DFT results

An In atom (bonded to 5 O at 2.05 to 2.20 Å) in a-InGaZnO4 model prepared by cooling at 270 K/ps (non-defective cell, melt-quench realization 4) was studied in r²SCAN with semicore states (remark: such values missed their lab check, which had only other elements; a learned potential made the glass), where its ¹¹⁵In quadrupolar coupling constant C_Q equals 303 MHz.